Compound, Space group, Case, Theory, Remark, Result
24R-carborundum, -, -, r2SCAN, signs depend on the cell's orientation, electro-optic coefficient r33 -0.39 pm/V
spinel Lu2MnS4, -, "neutral Va_Lu, Lu-rich", r2SCAN, -, ΔE_f without atomic relaxation 9.84 eV
K2Na2IO6, C2/m, -, r2SCAN shifted to the HSE06 gap, -, direct absorption coefficient at 589 nm 45 per μm
RbLiHgBr4, P21/m, -, r2SCAN+rVV10, -, EFG V_zz (Hg) 28.6 ×10²¹ V/m²; EFG asymmetry parameter η at the Hg site 0.92; absolute value of the nuclear quadrupole coupling constant of mercury 267 MHz; max. NQR freq. (Hg) 151 MHz